Calculations on PbFeGe₃O₇(OH)₂·H₂O [No. 11] with r²SCAN+U yield an EFG tensor eigenvalue Vzz for Pb of 9.23 ×10²¹ V/m², an electric field gradient asymmetry η at the lead nucleus of 0.27, an EFG tensor eigenvalue Vzz for Fe of 13.8 ×10²¹ V/m² and an electric field gradient asymmetry η at the iron nucleus of 0.39.

With r²SCAN, we obtain for CeGaSe2 [P21/m] an EFG tensor eigenvalue Vzz for Ga of -13.1 ×10²¹ V/m², an electric field gradient asymmetry η at the gallium nucleus of 0.17, a magnitude of the Ga quadrupole coupling constant of 54.1 MHz and a highest ν_NQR(Ga) of 27.2 MHz.

With r²SCAN, we obtain for Ac₃Cl₃O₆W [No. 176] an EFG tensor eigenvalue Vzz for Ac of -8.98 ×10²¹ V/m², an electric field gradient asymmetry η at the actinium nucleus of 0.64, an EFG tensor eigenvalue Vzz for W of -47.1 ×10²¹ V/m², an electric field gradient asymmetry η at the tungsten nucleus of 0.00, an EFG tensor eigenvalue Vzz for O of 4.21 ×10²¹ V/m² and an electric field gradient asymmetry η at the oxygen nucleus of 0.85.

Calculations on K2LiMnCl6 [P-3m1] with r²SCAN+U+rVV10 yield an EFG tensor eigenvalue Vzz for Cl of 11.6 ×10²¹ V/m², an electric field gradient asymmetry η at the chlorine nucleus of 0.15, a magnitude of the Cl quadrupole coupling constant of 22.9 MHz and a highest ν_NQR(Cl) of 11.5 MHz.

Calculations on Fe2NiPd [I4/mmm] with r²SCAN yield an EFG tensor eigenvalue Vzz for Fe of 3.18 ×10²¹ V/m², an electric field gradient asymmetry η at the iron nucleus of 0.00, an EFG tensor eigenvalue Vzz for Ni of 0.97 ×10²¹ V/m², an electric field gradient asymmetry η at the nickel nucleus of 0.00, a magnitude of the Ni quadrupole coupling constant of 3.79 MHz and a highest ν_NQR(Ni) of 1.89 MHz.

Calculations on CuGa12Al6 [R-3] with r²SCAN yield an EFG tensor eigenvalue Vzz for Cu of -0.24 ×10²¹ V/m², an electric field gradient asymmetry η at the copper nucleus of 0.00, a magnitude of the Cu quadrupole coupling constant of 1.25 MHz, a highest ν_NQR(Cu) of 0.627 MHz, an EFG tensor eigenvalue Vzz for Al of -1.08 ×10²¹ V/m² and an electric field gradient asymmetry η at the aluminum nucleus of 0.68.

Calculations on As₂HfScTi₂ [No. 107] with r²SCAN yield an EFG tensor eigenvalue Vzz for Sc of -2.41 ×10²¹ V/m², an electric field gradient asymmetry η at the scandium nucleus of 0.01, a magnitude of the Sc quadrupole coupling constant of 12.8 MHz, a highest ν_NQR(Sc) of 2.75 MHz, an EFG tensor eigenvalue Vzz for Hf of -16.3 ×10²¹ V/m² and an electric field gradient asymmetry η at the hafnium nucleus of 0.01.

With r²SCAN+rVV10, we obtain for La₅Sn₂Te₂ [No. 64] an EFG tensor eigenvalue Vzz for Sn of 13.1 ×10²¹ V/m², an electric field gradient asymmetry η at the tin nucleus of 0.22, an EFG tensor eigenvalue Vzz for Te of -2.49 ×10²¹ V/m² and an electric field gradient asymmetry η at the tellurium nucleus of 0.53.

Calculations on Mg₂PdSi [No. 194] with r²SCAN yield an EFG tensor eigenvalue Vzz for Mg of 0.13 ×10²¹ V/m², an electric field gradient asymmetry η at the magnesium nucleus of 0.00, a magnitude of the Mg quadrupole coupling constant of 0.639 MHz, a highest ν_NQR(Mg) of 0.192 MHz, an EFG tensor eigenvalue Vzz for Pd of 6.92 ×10²¹ V/m² and an electric field gradient asymmetry η at the palladium nucleus of 0.00.

With r²SCAN+rVV10, we obtain for AgRbSe₃U [No. 63] an EFG tensor eigenvalue Vzz for Rb of 1.53 ×10²¹ V/m², an electric field gradient asymmetry η at the rubidium nucleus of 0.01, a magnitude of the Rb quadrupole coupling constant of 4.95 MHz, a highest ν_NQR(Rb) of 2.47 MHz, an EFG tensor eigenvalue Vzz for Ag of -3.35 ×10²¹ V/m² and an electric field gradient asymmetry η at the silver nucleus of 0.19.

With r²SCAN, we obtain for Ca2HfPt7P3 [I-4m2] an EFG tensor eigenvalue Vzz for Ca of -0.63 ×10²¹ V/m², an electric field gradient asymmetry η at the calcium nucleus of 0.24, a magnitude of the Ca quadrupole coupling constant of 0.621 MHz, a highest ν_NQR(Ca) of 0.132 MHz, an EFG tensor eigenvalue Vzz for Hf of -1.86 ×10²¹ V/m² and an electric field gradient asymmetry η at the hafnium nucleus of 0.00.

Calculations on AgGaMg₂ [No. 123] with r²SCAN yield an EFG tensor eigenvalue Vzz for Ga of -1.15 ×10²¹ V/m², an electric field gradient asymmetry η at the gallium nucleus of 0.00, a magnitude of the Ga quadrupole coupling constant of 4.75 MHz and a highest ν_NQR(Ga) of 2.37 MHz.

Calculations on Fe₆Ga₆Ti [No. 71] with r²SCAN yield an EFG tensor eigenvalue Vzz for Ti of -2.87 ×10²¹ V/m², an electric field gradient asymmetry η at the titanium nucleus of 0.02, a magnitude of the Ti quadrupole coupling constant of 17.2 MHz and a highest ν_NQR(Ti) of 3.68 MHz.

With r²SCAN, we obtain for Hf2ON2 [P2/c] an EFG tensor eigenvalue Vzz for O of -2.65 ×10²¹ V/m², an electric field gradient asymmetry η at the oxygen nucleus of 0.42, a magnitude of the O quadrupole coupling constant of 1.64 MHz and a highest ν_NQR(O) of 0.477 MHz.

With r²SCAN, we obtain for O₂Zr [No. 62] an EFG tensor eigenvalue Vzz for Zr of -1.44 ×10²¹ V/m², an electric field gradient asymmetry η at the zirconium nucleus of 0.18, a magnitude of the Zr quadrupole coupling constant of 6.11 MHz and a highest ν_NQR(Zr) of 1.82 MHz.

Calculations on CrF₆Fe [No. 148] with r²SCAN+U yield an EFG tensor eigenvalue Vzz for F of 11.7 ×10²¹ V/m² and an electric field gradient asymmetry η at the fluorine nucleus of 0.25.

Calculations on IN₂NdPu [No. 11] with r²SCAN yield an EFG tensor eigenvalue Vzz for I of -8.47 ×10²¹ V/m², an electric field gradient asymmetry η at the iodine nucleus of 0.35, a magnitude of the I quadrupole coupling constant of 141 MHz and a highest ν_NQR(I) of 41.3 MHz.

Calculations on AsGd₂O₂SbZn₂ [No. 99] with r²SCAN yield an EFG tensor eigenvalue Vzz for Zn of -0.82 ×10²¹ V/m², an electric field gradient asymmetry η at the zinc nucleus of 0.43, a magnitude of the Zn quadrupole coupling constant of 2.43 MHz, a highest ν_NQR(Zn) of 0.705 MHz, an EFG tensor eigenvalue Vzz for Sb of 9.03 ×10²¹ V/m² and an electric field gradient asymmetry η at the antimony nucleus of 0.00.

With r²SCAN+rVV10, we obtain for C₃₂H₃₂N₂ [No. 2] an EFG tensor eigenvalue Vzz for N of -11.4 ×10²¹ V/m², an electric field gradient asymmetry η at the nitrogen nucleus of 0.05, a magnitude of the N quadrupole coupling constant of 5.63 MHz and a highest ν_NQR(N) of 4.30 MHz.

With r²SCAN, we obtain for FeGeLaSi [No. 11] an EFG tensor eigenvalue Vzz for La of 3.03 ×10²¹ V/m², an electric field gradient asymmetry η at the lanthanum nucleus of 0.33, a magnitude of the La quadrupole coupling constant of 15.1 MHz, a highest ν_NQR(La) of 3.19 MHz, an EFG tensor eigenvalue Vzz for Fe of 3.68 ×10²¹ V/m² and an electric field gradient asymmetry η at the iron nucleus of 0.71.

With r²SCAN, we obtain for InS₅Sr₂Y [No. 36] an EFG tensor eigenvalue Vzz for Y of -2.36 ×10²¹ V/m², an electric field gradient asymmetry η at the yttrium nucleus of 0.52, an EFG tensor eigenvalue Vzz for In of 15.8 ×10²¹ V/m², an electric field gradient asymmetry η at the indium nucleus of 0.67, a magnitude of the In quadrupole coupling constant of 296 MHz and a highest ν_NQR(In) of 47.4 MHz.

Calculations on B₄Ba₂Pd₅ [No. 12] with r²SCAN yield an EFG tensor eigenvalue Vzz for Ba of -4.88 ×10²¹ V/m², an electric field gradient asymmetry η at the barium nucleus of 0.19, a magnitude of the Ba quadrupole coupling constant of 27.9 MHz and a highest ν_NQR(Ba) of 14.0 MHz.

With r²SCAN, we obtain for CaIrY [No. 12] an EFG tensor eigenvalue Vzz for Ca of 1.86 ×10²¹ V/m², an electric field gradient asymmetry η at the calcium nucleus of 0.93, a magnitude of the Ca quadrupole coupling constant of 1.83 MHz, a highest ν_NQR(Ca) of 0.357 MHz, an EFG tensor eigenvalue Vzz for Y of 4.68 ×10²¹ V/m² and an electric field gradient asymmetry η at the yttrium nucleus of 0.04.

Calculations on ordered W₀.₅Mo₀.₅SeS [No. 187] with r²SCAN+rVV10 yield an EFG tensor eigenvalue Vzz for W of -15.1 ×10²¹ V/m², an electric field gradient asymmetry η at the tungsten nucleus of 0.00, an EFG tensor eigenvalue Vzz for Mo of -8.47 ×10²¹ V/m², an electric field gradient asymmetry η at the molybdenum nucleus of 0.00, a magnitude of the Mo quadrupole coupling constant of 4.50 MHz and a highest ν_NQR(Mo) of 1.35 MHz.